DFT results

Q: What does TASK give for PuRh₂Si₂ (No. 139) (remark: not the ground state)?
A: The average DOS within approximately ±0.2 eV of the Fermi level is 0.916 states/eV per atom, the spin polarisation near the Fermi level is 62.95 % and the highest spin magnetic moment among all atomic sites is 5.331 μ_B.

Q: What does SG4 give for In3AsSb2 (Cm) (-0.8% uniaxial strain along [010])?
A: The average DOS within approximately ±0.2 eV of the Fermi level is 0.407 states/eV per atom.

Q: What does rev-vdW-DF2 give for BaP₂Ti (No. 166)?
A: The average DOS within approximately ±0.2 eV of the Fermi level is 0.261 states/eV per atom and the mean Fermi velocity ⟨v_F⟩ is 4.870 10⁵ m/s.

Task: estimate the DFT-LDA result for Ti3Fe2Ag (P4/mmm).
Answer: average DOS within approximately ±0.2 eV of the Fermi level 0.762 states/eV per atom

Q: What does rVV10+SOC give for Hf₂S₅SeV (No. 8) (external pressure of 3 GPa)?
A: The average DOS within approximately ±0.2 eV of the Fermi level is 0.474 states/eV per atom, the highest spin magnetic moment among all atomic sites is 1.133 μ_B and the maximum magnitude of the site-projected orbital moment is 0.021 μ_B.

Q: What does TM give for AuBaMg (No. 189) (+1.5% strain applied along the [112̄0] axis) (remark: doubtful: the cells may differ in a second way, such as a distortion that only some of them made, so their differences needn't come from the stated change)?
A: The average DOS within approximately ±0.2 eV of the Fermi level is 0.757 states/eV per atom.

Q: What does BEEF-vdW give for Ti6MoCu (Pmmm)?
A: The average DOS within approximately ±0.2 eV of the Fermi level is 1.345 states/eV per atom.

Q: What does r2SCAN meta-GGA give for hcp aluminum?
A: The average DOS within approximately ±0.2 eV of the Fermi level is 0.393 states/eV per atom, the mean Fermi velocity ⟨v_F⟩ is 15.12 10⁵ m/s, the Voigt–Reuss–Hill shear modulus is 30.14 GPa, the polycrystalline Young's modulus (Hill) is 81.28 GPa, the c11 is 143.1 GPa and the c12 is 67.62 GPa.
In experiments on Al (A1 (fcc), Fm-3m), the shear modulus is 27.2 GPa (polycrystal). In experiments on Al (Fm-3m), the Young's modulus is 70 GPa (thin rod).

Q: What does OFR2 give for Co₃Ga (No. 221)?
A: The average DOS within approximately ±0.2 eV of the Fermi level is 0.954 states/eV per atom, the mean Fermi velocity ⟨v_F⟩ is 2.186 10⁵ m/s, the spin polarisation near the Fermi level is -80.73 % and the highest spin magnetic moment among all atomic sites is 1.401 μ_B.

Task: estimate the MS-PBEl result for Ca₂N₂S (No. 15) (external pressure of 4 GPa).
Answer: average DOS within approximately ±0.2 eV of the Fermi level 0.476 states/eV per atom

Q: What does r2SCAN meta-GGA give for Ag₄Ba₂Ge₃In (No. 115)?
A: The average DOS within approximately ±0.2 eV of the Fermi level is 0.457 states/eV per atom, the Voigt–Reuss–Hill shear modulus is 26.47 GPa, the polycrystalline Young's modulus (Hill) is 69.20 GPa, the c11 is 98.71 GPa, the c12 is 26.39 GPa and the c13 is 50.53 GPa.

Q: What does optB88-vdW give for FeTa2Ga2 (P4/mbm)?
A: The average DOS within approximately ±0.2 eV of the Fermi level is 0.550 states/eV per atom, the spin polarisation near the Fermi level is 21.79 % and the highest spin magnetic moment among all atomic sites is 1.965 μ_B.

Q: What does r2SCAN meta-GGA give for InNi₃ (No. 194)?
A: The average DOS within approximately ±0.2 eV of the Fermi level is 0.845 states/eV per atom, the spin polarisation near the Fermi level is -60.90 %, the Voigt–Reuss–Hill shear modulus is 63.40 GPa, the polycrystalline Young's modulus (Hill) is 168.9 GPa, the c11 is 245.0 GPa and the c12 is 132.2 GPa.

Task: estimate the DFT-LDA result for AgGe₂Nb (No. 129).
Answer: average DOS within approximately ±0.2 eV of the Fermi level 0.326 states/eV per atom

Task: estimate the r2SCAN meta-GGA result for Y2CuO4 (I4/mmm).
Answer: average DOS within approximately ±0.2 eV of the Fermi level 0.097 states/eV per atom, Voigt–Reuss–Hill shear modulus 67.71 GPa, polycrystalline Young's modulus (Hill) 178.1 GPa, c11 312.8 GPa, c12 180.7 GPa and c13 56.98 GPa

Q: What does r2SCAN meta-GGA give for Ni₃Ti₂V (No. 166) (+2% uniaxial deformation along [11̄00], cell otherwise fixed)?
A: The average DOS within approximately ±0.2 eV of the Fermi level is 1.294 states/eV per atom, the strain-induced change in total energy is 4.679 meV per atom and the uniaxial stress (tension positive) is 5.796 GPa.

Task: estimate the WC result for CoCuP (No. 216) (fixed CoCuAs cell).
Answer: average DOS within approximately ±0.2 eV of the Fermi level 0.948 states/eV per atom, mean Fermi velocity ⟨v_F⟩ 3.954 10⁵ m/s and highest spin magnetic moment among all atomic sites 0.001 μ_B

Task: estimate the DFT-LDA result for Ag3CuRu2 (Amm2).
Answer: average DOS within approximately ±0.2 eV of the Fermi level 1.351 states/eV per atom and highest spin magnetic moment among all atomic sites 0.006 μ_B

Q: What does DFT (PBEsol) give for AlW₇ (No. 123)?
A: The average DOS within approximately ±0.2 eV of the Fermi level is 0.579 states/eV per atom.

Q: What does r2SCAN meta-GGA give for FeGeMnRh (No. 216)?
A: The average DOS within approximately ±0.2 eV of the Fermi level is 0.654 states/eV per atom, the mean Fermi velocity ⟨v_F⟩ is 2.101 10⁵ m/s, the spin polarisation near the Fermi level is 63.27 %, the Voigt–Reuss–Hill shear modulus is 75.24 GPa, the polycrystalline Young's modulus (Hill) is 190.7 GPa and the c11 is 189.0 GPa.

Q: What does DFT-LDA give for AsBGa₄N₄ (No. 160)?
A: The average DOS within approximately ±0.2 eV of the Fermi level is 0.117 states/eV per atom.

Task: estimate the OFR2 result for In2AlAsSb2 (F222).
Answer: average DOS within approximately ±0.2 eV of the Fermi level 0.392 states/eV per atom

Task: estimate the HSE06 hybrid DFT result for blue gold (AuIn₂) ((110) in-plane biaxial strain of +3%).
Answer: average DOS within approximately ±0.2 eV of the Fermi level 0.317 states/eV per atom, mean Fermi velocity ⟨v_F⟩ 13.13 10⁵ m/s, strain-induced change in total energy 7.790 meV per atom and average in-plane stress (tensile positive) 1.917 GPa

Task: estimate the DFT (PBEsol) result for Ga2Au2Sn (P3m1).
Answer: average DOS within approximately ±0.2 eV of the Fermi level 0.405 states/eV per atom